Relaxed structures from a DFT study of these cases:
- bis(acetylacetonato)dioxomolybdenum adsorbed on a full inhibitor layer of aniline (bound by aniline → C6H6N* + ½ H2; 4.5 per nm²) on bare TiN(100)
- the reaction MoO2(acac)2 → C10H13MoO6* + H* (by C-H scission, on the surface's metal atoms; MoO2(acac)2 = bis(acetylacetonato)dioxomolybdenum) at a full inhibitor layer of aniline (bound by aniline → C6H6N* + ½ H2; 4.5 per nm²) on bare TiN(100)
- the reaction [C6H5N]H* + MoO2(acac)2 → [C6H5N]MoO(OH)(acac)2* (MoO2(acac)2 = bis(acetylacetonato)dioxomolybdenum) at a full inhibitor layer of aniline (bound by aniline → C6H6N* + ½ H2; 4.5 per nm²) on bare TiN(100)
- bis(acetylacetonato)dioxomolybdenum adsorbed on a full inhibitor layer of aniline (bound by aniline → C6H6N* + ½ H2; 4.5 per nm²), less one molecule per cell, on bare TiN(100)
- the reaction [C6H5N]H* + MoO2(acac)2 → [C6H5N]MoO2(acac)* + Hacac (MoO2(acac)2 = bis(acetylacetonato)dioxomolybdenum) at a full inhibitor layer of aniline (bound by aniline → C6H6N* + ½ H2; 4.5 per nm²), less one molecule per cell, on bare TiN(100)
- the reaction MoO2(acac)2 → C10H13MoO6* + H* (by C-H scission, on the surface's metal atoms; MoO2(acac)2 = bis(acetylacetonato)dioxomolybdenum) at a full inhibitor layer of aniline (bound by aniline → C6H6N* + ½ H2; 4.5 per nm²), less one molecule per cell, on bare TiN(100)

They can include metastable forms and reference structures, such as a clean host or a free molecule. Learned potentials proposed many of the starting structures, and made any amorphous part.

A slab (C58H62MoN88O6Ti80), relaxed in r2SCAN+rVV10 with the first 80 atoms held:
295
Lattice="13.3585 0 0 0 13.3585 0 0 0 32.5" pbc="T T F"
N 0 0 6
N 6.679 0 6
Ti 4.676 0.668 6
Ti 11.355 0.668 6
N 2.672 1.336 6
N 9.351 1.336 6
Ti 0.668 2.004 6
Ti 7.347 2.004 6
N 5.343 2.672 6
N 12.023 2.672 6
Ti 3.34 3.34 6
Ti 10.019 3.34 6
N 1.336 4.008 6
N 8.015 4.008 6
Ti 6.011 4.676 6
Ti 12.691 4.676 6
N 4.008 5.343 6
N 10.687 5.343 6
Ti 2.004 6.011 6
Ti 8.683 6.011 6
N 0 6.679 6
N 6.679 6.679 6
Ti 4.676 7.347 6
Ti 11.355 7.347 6
N 2.672 8.015 6
N 9.351 8.015 6
Ti 0.668 8.683 6
Ti 7.347 8.683 6
N 5.343 9.351 6
N 12.023 9.351 6
Ti 3.34 10.019 6
Ti 10.019 10.019 6
N 1.336 10.687 6
N 8.015 10.687 6
Ti 6.011 11.355 6
Ti 12.691 11.355 6
N 4.008 12.023 6
N 10.687 12.023 6
Ti 2.004 12.691 6
Ti 8.683 12.691 6
Ti 0 0 8.112
Ti 6.679 0 8.112
N 4.676 0.668 8.112
N 11.355 0.668 8.112
Ti 2.672 1.336 8.112
Ti 9.351 1.336 8.112
N 0.668 2.004 8.112
N 7.347 2.004 8.112
Ti 5.343 2.672 8.112
Ti 12.023 2.672 8.112
N 3.34 3.34 8.112
N 10.019 3.34 8.112
Ti 1.336 4.008 8.112
Ti 8.015 4.008 8.112
N 6.011 4.676 8.112
N 12.691 4.676 8.112
Ti 4.008 5.343 8.112
Ti 10.687 5.343 8.112
N 2.004 6.011 8.112
N 8.683 6.011 8.112
Ti 0 6.679 8.112
Ti 6.679 6.679 8.112
N 4.676 7.347 8.112
N 11.355 7.347 8.112
Ti 2.672 8.015 8.112
Ti 9.351 8.015 8.112
N 0.668 8.683 8.112
N 7.347 8.683 8.112
Ti 5.343 9.351 8.112
Ti 12.023 9.351 8.112
N 3.34 10.019 8.112
N 10.019 10.019 8.112
Ti 1.336 10.687 8.112
Ti 8.015 10.687 8.112
N 6.011 11.355 8.112
N 12.691 11.355 8.112
Ti 4.008 12.023 8.112
Ti 10.687 12.023 8.112
N 2.004 12.691 8.112
N 8.683 12.691 8.112
Ti 4.7 0.651 10.223
Ti 11.38 0.651 10.22
N 2.678 1.329 10.237
N 9.357 1.329 10.238
Ti 0.67 2.003 10.231
Ti 7.349 2.003 10.231
N 5.338 2.677 10.242
N 12.017 2.678 10.242
Ti 3.311 3.354 10.222
Ti 9.99 3.355 10.223
Ti 6.057 4.685 10.23
Ti 12.735 4.685 10.229
N 4.008 5.343 10.249
N 10.687 5.343 10.249
Ti 1.961 6.005 10.221
Ti 8.64 6.004 10.221
Ti 4.7 7.331 10.221
Ti 11.379 7.33 10.221
N 2.678 8.009 10.237
N 9.357 8.008 10.237
Ti 0.671 8.683 10.23
Ti 7.35 8.682 10.231
N 5.338 9.357 10.242
N 12.018 9.357 10.241
Ti 3.311 10.034 10.221
Ti 9.991 10.033 10.222
Ti 6.056 11.366 10.229
Ti 12.736 11.365 10.228
N 4.007 12.023 10.249
N 10.687 12.022 10.248
Ti 1.961 12.685 10.221
Ti 8.64 12.684 10.221
N 6.677 0.006 10.259
N 13.356 0.007 10.258
N 1.338 4.002 10.255
N 8.018 4.001 10.256
N 6.677 6.685 10.259
N 13.356 6.686 10.258
N 1.339 10.681 10.254
N 8.018 10.681 10.255
Ti 2.661 1.341 12.227
Ti 9.344 1.34 12.224
Ti 5.352 2.663 12.224
Ti 12.032 2.664 12.225
Ti 4.001 5.346 12.238
Ti 10.68 5.346 12.239
Ti 2.664 8.022 12.224
Ti 9.342 8.022 12.224
Ti 5.353 9.341 12.224
Ti 12.032 9.342 12.223
Ti 4.002 12.025 12.239
Ti 10.68 12.024 12.238
N 4.646 0.668 12.328
N 11.325 0.669 12.326
N 0.67 2.006 12.332
N 7.35 2.005 12.332
N 3.361 3.333 12.333
N 10.04 3.332 12.339
N 6.005 4.677 12.344
N 12.684 4.679 12.343
N 2.016 6.017 12.324
N 8.695 6.015 12.327
N 4.647 7.348 12.326
N 11.326 7.348 12.327
N 0.672 8.686 12.328
N 7.35 8.685 12.33
N 3.362 10.011 12.334
N 10.041 10.01 12.335
N 6.005 11.359 12.34
N 12.685 11.359 12.336
N 2.015 12.696 12.325
N 8.695 12.695 12.325
Ti 1.37 4.005 12.534
Ti 8.05 3.999 12.537
Ti 6.652 6.664 12.518
Ti 13.331 6.667 12.518
Ti 1.37 10.684 12.539
Ti 8.049 10.683 12.532
Ti 6.651 13.348 12.525
Ti 13.327 13.349 12.521
H 2.918 1.805 14.396
H 2.825 8.417 14.435
H 9.529 8.437 14.434
N 6.593 0.174 14.494
N 13.256 0.164 14.489
H 9.555 1.763 14.463
N 1.437 4.046 14.497
N 8.107 4.036 14.506
N 6.588 6.849 14.487
N 13.275 6.86 14.485
N 1.436 10.725 14.496
N 8.11 10.725 14.495
H 5.173 4.572 14.635
H 11.859 4.586 14.643
H 5.163 11.266 14.6
H 11.789 11.274 14.55
H 0.465 0.956 14.789
H 7.149 0.979 14.78
H 1.045 4.927 14.828
H 7.708 4.921 14.819
H 0.477 7.666 14.76
H 7.145 7.656 14.765
H 1.057 11.616 14.815
H 7.724 11.613 14.816
C 2.497 2.038 15.372
C 9.166 2.049 15.438
C 2.443 8.707 15.413
C 9.124 8.709 15.407
C 1.776 3.237 15.548
C 5.214 11.811 15.538
C 11.868 11.789 15.503
C 8.446 3.254 15.577
C 5.205 5.146 15.557
C 11.893 5.163 15.563
C 5.929 6.355 15.589
C 12.62 6.37 15.592
C 1.762 9.93 15.564
C 8.426 9.923 15.558
C 5.949 13.011 15.596
C 12.617 12.979 15.582
H 3.348 0.281 16.249
H 3.26 6.957 16.33
H 9.955 6.963 16.321
H 10.044 0.336 16.373
C 2.811 1.204 16.434
C 9.499 1.259 16.529
C 2.749 7.897 16.496
C 9.427 7.894 16.487
H 4.139 10.312 16.617
H 10.819 10.255 16.56
C 11.344 11.196 16.644
H 4.124 3.675 16.669
H 10.81 3.698 16.68
C 4.638 4.626 16.712
C 11.325 4.648 16.721
C 4.659 11.258 16.684
C 6.062 0.288 16.849
C 6.013 7.034 16.822
C 12.712 7.051 16.824
C 12.763 0.214 16.853
H 13.324 1.137 16.938
H 6.608 1.223 16.915
C 1.434 3.582 16.875
C 8.1 3.636 16.894
H 6.541 7.98 16.863
H 13.247 7.992 16.863
C 1.445 10.322 16.883
C 8.079 10.295 16.877
H 7.562 4.567 17.042
H 7.559 11.234 17.034
H 0.957 11.277 17.047
H 0.907 4.514 17.052
C 2.45 1.555 17.729
C 9.149 1.658 17.815
C 2.415 8.3 17.783
C 9.069 8.279 17.774
C 1.779 2.761 17.936
C 4.741 5.305 17.922
C 11.431 5.33 17.928
C 11.521 11.781 17.892
C 4.784 11.893 17.915
C 8.453 2.855 17.981
C 5.434 6.513 17.965
C 12.131 6.534 17.968
C 1.775 9.525 17.965
C 8.403 9.491 17.955
C 12.233 12.973 17.981
C 5.491 13.092 17.982
H 2.674 0.893 18.555
H 9.307 7.641 18.616
H 2.66 7.669 18.628
H 9.414 1.037 18.663
H 4.272 4.902 18.811
H 10.966 4.93 18.82
H 11.121 11.304 18.779
H 4.328 11.465 18.799
H 12.402 0.069 18.948
H 5.591 0.247 18.931
H 1.507 3.049 18.945
H 5.511 7.068 18.894
H 12.219 7.088 18.896
H 8.172 3.188 18.975
H 8.12 9.812 18.951
H 1.534 9.88 18.961
H 12.184 2.632 19.14
H 4.487 2.56 19.497
O 1.734 12.229 19.934
C 12.21 2.8 20.222
H 12.899 3.628 20.392
C 4.72 2.63 20.562
H 11.209 3.07 20.553
O 0.573 1.274 20.721
H 5.62 2.033 20.729
H 4.921 3.663 20.834
C 12.717 1.56 20.888
O 3.277 0.846 21.003
C 3.599 2.045 21.356
Mo 1.791 12.932 21.476
C 11.817 0.746 21.612
H 10.788 1.065 21.693
O 13.345 12.372 22.143
C 12.16 12.884 22.157
H 11.099 11.055 22.308
C 3.004 2.745 22.39
O 2.66 11.847 22.439
H 3.343 3.752 22.583
C 11.14 12.017 22.823
H 10.153 12.473 22.822
O 1.618 0.998 23.147
C 2.057 2.173 23.264
H 11.455 11.817 23.849
H 0.454 3.079 24.317
C 1.536 2.969 24.423
H 1.994 3.952 24.497
H 1.708 2.41 25.344

A slab (C58H62MoN88O6Ti80), relaxed in r2SCAN+rVV10 with the first 80 atoms held:
295
Lattice="13.3585 0 0 0 13.3585 0 0 0 32.5" pbc="T T F"
N 0 0 6
N 6.679 0 6
Ti 4.676 0.668 6
Ti 11.355 0.668 6
N 2.672 1.336 6
N 9.351 1.336 6
Ti 0.668 2.004 6
Ti 7.347 2.004 6
N 5.343 2.672 6
N 12.023 2.672 6
Ti 3.34 3.34 6
Ti 10.019 3.34 6
N 1.336 4.008 6
N 8.015 4.008 6
Ti 6.011 4.676 6
Ti 12.691 4.676 6
N 4.008 5.343 6
N 10.687 5.343 6
Ti 2.004 6.011 6
Ti 8.683 6.011 6
N 0 6.679 6
N 6.679 6.679 6
Ti 4.676 7.347 6
Ti 11.355 7.347 6
N 2.672 8.015 6
N 9.351 8.015 6
Ti 0.668 8.683 6
Ti 7.347 8.683 6
N 5.343 9.351 6
N 12.023 9.351 6
Ti 3.34 10.019 6
Ti 10.019 10.019 6
N 1.336 10.687 6
N 8.015 10.687 6
Ti 6.011 11.355 6
Ti 12.691 11.355 6
N 4.008 12.023 6
N 10.687 12.023 6
Ti 2.004 12.691 6
Ti 8.683 12.691 6
Ti 0 0 8.112
Ti 6.679 0 8.112
N 4.676 0.668 8.112
N 11.355 0.668 8.112
Ti 2.672 1.336 8.112
Ti 9.351 1.336 8.112
N 0.668 2.004 8.112
N 7.347 2.004 8.112
Ti 5.343 2.672 8.112
Ti 12.023 2.672 8.112
N 3.34 3.34 8.112
N 10.019 3.34 8.112
Ti 1.336 4.008 8.112
Ti 8.015 4.008 8.112
N 6.011 4.676 8.112
N 12.691 4.676 8.112
Ti 4.008 5.343 8.112
Ti 10.687 5.343 8.112
N 2.004 6.011 8.112
N 8.683 6.011 8.112
Ti 0 6.679 8.112
Ti 6.679 6.679 8.112
N 4.676 7.347 8.112
N 11.355 7.347 8.112
Ti 2.672 8.015 8.112
Ti 9.351 8.015 8.112
N 0.668 8.683 8.112
N 7.347 8.683 8.112
Ti 5.343 9.351 8.112
Ti 12.023 9.351 8.112
N 3.34 10.019 8.112
N 10.019 10.019 8.112
Ti 1.336 10.687 8.112
Ti 8.015 10.687 8.112
N 6.011 11.355 8.112
N 12.691 11.355 8.112
Ti 4.008 12.023 8.112
Ti 10.687 12.023 8.112
N 2.004 12.691 8.112
N 8.683 12.691 8.112
Ti 4.7 0.651 10.224
Ti 11.379 0.651 10.223
N 2.678 1.329 10.238
N 9.357 1.329 10.239
Ti 0.67 2.003 10.233
Ti 7.349 2.002 10.234
N 5.337 2.678 10.243
N 12.017 2.678 10.243
Ti 3.31 3.354 10.225
Ti 9.989 3.355 10.226
Ti 6.057 4.686 10.232
Ti 12.735 4.687 10.231
N 4.008 5.343 10.25
Ti 1.961 6.004 10.223
Ti 8.64 6.003 10.224
Ti 4.701 7.33 10.223
Ti 11.379 7.33 10.223
N 2.679 8.009 10.238
N 9.358 8.008 10.238
Ti 0.671 8.683 10.232
Ti 7.35 8.682 10.233
N 5.338 9.358 10.242
N 12.017 9.357 10.242
Ti 3.311 10.035 10.224
Ti 9.99 10.034 10.224
Ti 6.056 11.367 10.231
Ti 12.736 11.366 10.23
N 10.687 12.023 10.249
Ti 1.961 12.684 10.223
Ti 8.639 12.684 10.223
N 6.677 0.006 10.261
N 13.356 0.006 10.26
N 1.338 4.002 10.256
N 8.017 4.001 10.258
N 10.687 5.343 10.25
N 6.677 6.685 10.26
N 13.356 6.686 10.26
N 1.338 10.681 10.255
N 8.018 10.681 10.256
N 4.007 12.023 10.25
Ti 2.661 1.342 12.226
Ti 9.344 1.341 12.225
Ti 5.352 2.663 12.225
Ti 12.032 2.664 12.225
Ti 4.002 5.346 12.239
Ti 10.68 5.346 12.24
Ti 2.664 8.022 12.224
Ti 9.343 8.021 12.224
Ti 5.353 9.341 12.224
Ti 12.033 9.342 12.223
Ti 4.002 12.025 12.24
Ti 10.681 12.024 12.239
N 4.646 0.669 12.329
N 11.324 0.669 12.326
N 0.67 2.006 12.331
N 7.35 2.004 12.333
N 3.361 3.333 12.334
N 10.039 3.331 12.34
N 6.005 4.677 12.344
N 12.684 4.679 12.343
N 2.016 6.017 12.324
N 8.695 6.014 12.326
N 4.647 7.348 12.327
N 11.326 7.348 12.327
N 0.672 8.686 12.328
N 7.351 8.686 12.33
N 3.361 10.01 12.334
N 10.041 10.01 12.334
N 6.006 11.359 12.339
N 12.685 11.358 12.336
N 2.014 12.695 12.325
N 8.695 12.695 12.324
Ti 1.368 4.005 12.533
Ti 8.049 3.999 12.539
Ti 6.651 6.665 12.514
Ti 13.33 6.667 12.517
Ti 1.369 10.683 12.539
Ti 8.049 10.682 12.531
Ti 6.65 13.349 12.525
Ti 13.327 13.349 12.519
H 2.918 1.801 14.382
H 2.804 8.404 14.431
H 9.524 8.428 14.437
N 6.59 0.169 14.497
N 13.256 0.166 14.487
H 9.558 1.764 14.468
N 1.432 4.04 14.498
N 8.103 4.033 14.509
N 6.591 6.853 14.484
N 13.271 6.857 14.485
N 1.433 10.722 14.497
N 8.114 10.724 14.495
H 5.159 4.585 14.631
H 11.84 4.59 14.642
H 5.158 11.262 14.578
H 11.776 11.282 14.56
H 0.468 0.957 14.784
H 7.145 0.971 14.789
H 1.034 4.915 14.835
H 7.697 4.913 14.824
H 0.476 7.66 14.76
H 7.152 7.656 14.762
H 1.055 11.613 14.818
H 7.729 11.611 14.815
C 2.504 2.033 15.362
C 9.166 2.048 15.443
C 2.435 8.7 15.412
C 9.128 8.708 15.412
C 1.78 3.228 15.545
C 5.215 11.793 15.524
C 11.869 11.796 15.513
C 8.441 3.25 15.58
C 5.199 5.158 15.553
C 11.886 5.162 15.564
C 5.931 6.361 15.587
C 12.62 6.365 15.593
C 1.76 9.927 15.565
C 8.434 9.925 15.56
C 5.95 12.992 15.595
C 12.625 12.982 15.585
H 3.369 0.278 16.231
H 3.257 6.952 16.328
H 9.959 6.965 16.331
H 10.052 0.34 16.381
C 2.832 1.199 16.421
C 9.502 1.26 16.535
C 2.749 7.893 16.495
C 9.435 7.898 16.495
H 4.146 10.277 16.585
H 10.825 10.265 16.578
H 4.11 3.692 16.664
H 10.799 3.7 16.682
C 4.63 4.64 16.709
C 11.321 4.647 16.723
C 4.665 11.222 16.663
C 11.355 11.204 16.658
C 6.025 7.036 16.821
C 12.723 7.04 16.827
C 6.068 0.25 16.858
C 12.788 0.214 16.855
H 13.357 1.133 16.935
H 6.615 1.183 16.934
C 1.448 3.571 16.876
C 8.091 3.63 16.897
H 6.563 7.976 16.863
H 13.265 7.978 16.866
C 1.455 10.324 16.885
C 8.096 10.305 16.879
H 7.551 4.56 17.045
H 7.582 11.248 17.034
H 0.92 4.502 17.057
H 0.974 11.282 17.05
C 2.483 1.549 17.719
C 9.148 1.657 17.82
C 2.428 8.302 17.784
C 9.085 8.291 17.782
C 1.808 2.752 17.933
C 4.739 5.316 17.92
C 11.438 5.324 17.933
C 4.795 11.839 17.903
C 11.548 11.786 17.906
C 8.445 2.851 17.985
C 5.443 6.518 17.964
C 12.146 6.523 17.972
C 1.791 9.529 17.967
C 8.423 9.505 17.959
C 5.502 13.036 17.985
C 12.269 12.974 17.989
H 2.721 0.889 18.542
H 2.68 7.674 18.63
H 9.328 7.658 18.626
H 9.415 1.039 18.67
H 4.267 4.917 18.809
H 10.976 4.922 18.826
H 11.157 11.309 18.796
H 4.344 11.398 18.783
H 5.603 0.174 18.943
H 1.548 3.039 18.945
H 5.528 7.071 18.893
H 12.243 7.073 18.902
H 12.452 0.068 18.955
H 8.163 3.185 18.979
H 8.147 9.834 18.956
H 1.56 9.888 18.964
H 12.289 2.627 19.145
H 4.639 2.553 19.382
O 1.802 12.262 19.951
C 12.29 2.794 20.228
C 4.918 2.592 20.439
H 12.95 3.643 20.413
H 11.275 3.033 20.541
H 5.798 1.954 20.558
H 5.178 3.612 20.716
O 0.688 1.317 20.757
O 3.418 0.867 20.928
C 12.823 1.569 20.904
C 3.806 2.048 21.272
Mo 1.934 12.982 21.482
C 11.937 0.736 21.626
H 10.898 1.026 21.688
O 0.156 12.431 22.229
C 12.313 12.905 22.216
C 3.28 2.764 22.333
H 11.315 11.049 22.436
O 2.835 11.901 22.421
H 3.668 3.756 22.518
C 11.316 12.033 22.909
H 10.313 12.453 22.878
O 1.844 1.075 23.127
C 2.335 2.231 23.233
H 11.624 11.887 23.946
H 0.804 3.203 24.332
C 1.882 3.044 24.408
H 2.386 4.006 24.473
H 2.054 2.474 25.323

A slab (C52H56MoN87O6Ti80), relaxed in r2SCAN+rVV10 with the first 80 atoms held:
282
Lattice="13.3585 0 0 0 13.3585 0 0 0 30" pbc="T T F"
N 0 0 6
N 6.679 0 6
Ti 4.676 0.668 6
Ti 11.355 0.668 6
N 2.672 1.336 6
N 9.351 1.336 6
Ti 0.668 2.004 6
Ti 7.347 2.004 6
N 5.343 2.672 6
N 12.023 2.672 6
Ti 3.34 3.34 6
Ti 10.019 3.34 6
N 1.336 4.008 6
N 8.015 4.008 6
Ti 6.011 4.676 6
Ti 12.691 4.676 6
N 4.008 5.343 6
N 10.687 5.343 6
Ti 2.004 6.011 6
Ti 8.683 6.011 6
N 0 6.679 6
N 6.679 6.679 6
Ti 4.676 7.347 6
Ti 11.355 7.347 6
N 2.672 8.015 6
N 9.351 8.015 6
Ti 0.668 8.683 6
Ti 7.347 8.683 6
N 5.343 9.351 6
N 12.023 9.351 6
Ti 3.34 10.019 6
Ti 10.019 10.019 6
N 1.336 10.687 6
N 8.015 10.687 6
Ti 6.011 11.355 6
Ti 12.691 11.355 6
N 4.008 12.023 6
N 10.687 12.023 6
Ti 2.004 12.691 6
Ti 8.683 12.691 6
Ti 0 0 8.112
Ti 6.679 0 8.112
N 4.676 0.668 8.112
N 11.355 0.668 8.112
Ti 2.672 1.336 8.112
Ti 9.351 1.336 8.112
N 0.668 2.004 8.112
N 7.347 2.004 8.112
Ti 5.343 2.672 8.112
Ti 12.023 2.672 8.112
N 3.34 3.34 8.112
N 10.019 3.34 8.112
Ti 1.336 4.008 8.112
Ti 8.015 4.008 8.112
N 6.011 4.676 8.112
N 12.691 4.676 8.112
Ti 4.008 5.343 8.112
Ti 10.687 5.343 8.112
N 2.004 6.011 8.112
N 8.683 6.011 8.112
Ti 0 6.679 8.112
Ti 6.679 6.679 8.112
N 4.676 7.347 8.112
N 11.355 7.347 8.112
Ti 2.672 8.015 8.112
Ti 9.351 8.015 8.112
N 0.668 8.683 8.112
N 7.347 8.683 8.112
Ti 5.343 9.351 8.112
Ti 12.023 9.351 8.112
N 3.34 10.019 8.112
N 10.019 10.019 8.112
Ti 1.336 10.687 8.112
Ti 8.015 10.687 8.112
N 6.011 11.355 8.112
N 12.691 11.355 8.112
Ti 4.008 12.023 8.112
Ti 10.687 12.023 8.112
N 2.004 12.691 8.112
N 8.683 12.691 8.112
N 13.354 0.007 10.241
Ti 4.685 0.657 10.228
Ti 11.34 0.666 10.234
N 2.677 1.331 10.248
N 9.35 1.332 10.241
Ti 0.688 2.026 10.211
Ti 7.36 1.988 10.237
N 5.343 2.678 10.242
N 12.019 2.679 10.239
Ti 3.315 3.345 10.228
Ti 9.987 3.356 10.226
Ti 6.056 4.692 10.231
Ti 12.725 4.689 10.221
N 4.009 5.344 10.247
N 10.688 5.344 10.247
Ti 1.966 6.012 10.231
Ti 8.648 6.007 10.224
Ti 4.701 7.336 10.228
Ti 11.388 7.331 10.224
N 2.681 8.008 10.249
N 9.36 8.011 10.239
Ti 0.677 8.674 10.226
Ti 7.347 8.676 10.235
N 5.338 9.359 10.241
N 12.016 9.353 10.237
Ti 3.308 10.029 10.235
Ti 9.981 10.039 10.221
Ti 12.729 11.34 10.215
Ti 6.056 11.365 10.235
N 4.014 12.019 10.249
N 10.687 12.023 10.243
Ti 1.995 12.685 10.225
Ti 8.645 12.687 10.222
N 6.672 0.004 10.26
N 1.339 4.013 10.256
N 8.016 4 10.259
N 0.002 6.683 10.258
N 6.68 6.685 10.263
N 1.338 10.682 10.253
N 8.015 10.682 10.255
Ti 5.35 2.659 12.221
Ti 12.04 2.66 12.218
Ti 4.011 5.352 12.238
Ti 9.349 8.024 12.216
Ti 5.361 9.343 12.224
Ti 12.038 9.357 12.222
Ti 3.987 12.028 12.249
Ti 10.691 12.031 12.228
Ti 13.351 13.351 12.233
N 4.642 0.671 12.325
Ti 2.646 1.348 12.289
Ti 9.348 1.331 12.271
N 0.655 1.993 12.281
N 7.34 1.986 12.314
N 3.362 3.345 12.344
N 10.04 3.346 12.312
N 6.017 4.678 12.344
N 12.672 4.674 12.318
Ti 10.693 5.339 12.255
N 8.705 6.016 12.332
N 4.661 7.352 12.344
N 11.348 7.367 12.327
Ti 2.66 8.022 12.259
N 0.667 8.671 12.304
N 7.358 8.681 12.337
N 3.353 10.025 12.35
N 10.035 10.02 12.34
N 6.011 11.353 12.341
N 12.675 11.366 12.348
N 1.999 12.692 12.337
N 8.692 12.698 12.324
N 11.362 0.669 12.383
N 2.015 6.018 12.359
Ti 1.371 4.022 12.484
Ti 8.038 4.001 12.494
Ti 6.667 6.668 12.529
Ti 13.328 6.684 12.527
Ti 1.343 10.689 12.488
Ti 6.65 13.342 12.519
Ti 8.06 10.682 12.555
H 10.072 2.058 14.165
H 10.601 6.428 14.298
H 4.914 4.79 14.44
H 3.218 8.87 14.382
N 6.455 0.109 14.494
N 1.233 3.794 14.456
N 8.031 3.788 14.477
N 13.264 6.6 14.514
N 6.684 6.805 14.521
N 1.14 10.544 14.462
N 8.1 10.77 14.514
H 3.127 1.931 14.596
H 10.101 8.975 14.656
H 5.335 11.035 14.673
H 6.918 0.957 14.814
H 0.531 4.436 14.813
H 7.307 7.542 14.846
H 0.428 11.173 14.82
H 7.539 11.587 14.766
C 2.143 1.607 14.944
H 7.395 4.434 14.938
H 0.816 6.77 14.94
C 9.382 1.826 14.974
C 1.112 2.569 15.052
C 11.015 5.941 15.178
C 2.53 8.699 15.209
C 8.42 2.803 15.333
C 5.127 5.165 15.437
C 12.396 6.068 15.435
C 1.456 9.6 15.392
H 2.798 12.977 15.415
H 10.386 0.003 15.468
C 1.991 0.336 15.492
C 5.065 11.712 15.476
C 5.586 13.023 15.472
C 6.07 6.205 15.594
C 9.67 9.256 15.615
C 8.623 10.199 15.649
C 13.286 2.194 15.718
C 9.655 0.736 15.794
H 12.486 2.922 15.82
H 9.079 5.464 15.928
H 3.706 7.108 16.023
C 10.138 5.463 16.142
C 2.86 7.763 16.182
C 0.819 13.346 16.151
C 13.153 0.929 16.262
H 3.765 3.792 16.368
H 5.568 1.53 16.544
C 4.504 4.57 16.526
C 5.24 0.498 16.556
C 7.865 2.692 16.629
C 0.724 9.485 16.595
H 4.017 10.205 16.577
C 4.354 11.234 16.574
H 0.727 12.369 16.61
C 12.852 5.608 16.693
H 11.037 8.042 16.726
H 13.223 10.133 16.747
H 12.239 0.673 16.787
C 10.214 8.745 16.786
H 0.555 5.647 16.91
C 6.37 6.601 16.917
C 8.126 10.566 16.921
C 9.022 0.597 17.019
H 7.163 3.453 16.962
H 7.307 11.276 16.973
H 7.093 7.397 17.075
C 8.157 1.611 17.439
C 10.605 5.031 17.375
C 2.138 7.682 17.367
C 4.529 0.016 17.639
C 11.974 5.096 17.633
C 1.066 8.554 17.558
H 9.211 13.091 17.643
C 4.101 12.048 17.668
C 4.812 4.979 17.819
O 2.224 2.779 17.99
C 5.751 5.995 17.999
C 9.717 9.125 18.027
H 9.911 4.66 18.119
H 2.405 6.943 18.112
C 8.662 10.035 18.08
H 7.675 1.54 18.409
H 4.312 0.68 18.467
H 10.664 2.366 18.539
H 0.474 8.5 18.465
H 3.576 11.662 18.532
H 12.37 4.717 18.569
H 4.334 4.508 18.669
H 1.31 11.38 18.765
H 10.137 8.709 18.935
H 6.001 6.322 19.002
H 8.248 10.334 19.038
O 13.216 2.545 19.471
O 1.655 0.515 19.617
C 12.343 1.646 19.604
C 10.916 2.088 19.567
Mo 2.039 2.482 19.645
C 12.657 0.279 19.741
H 0.242 6.591 19.745
C 0.852 11.676 19.712
C 0.59 13.146 19.694
H 11.846 12.928 19.821
H 10.227 1.311 19.89
H 13.295 11.105 19.855
O 1.69 4.424 20.08
O 3.621 2.343 20.245
H 10.799 2.983 20.18
H 1.568 11.44 20.501
H 1.751 6.966 20.562
C 0.779 6.485 20.692
C 0.972 5.029 20.965
H 0.224 6.981 21.484
O 1.272 2.271 21.713
C 0.412 4.431 22.079
C 0.619 3.078 22.423
H 13.193 5.05 22.749
H 12.656 1.78 23.45
C 0.045 2.537 23.699
H 0.833 2.034 24.261
H 12.944 3.307 24.314
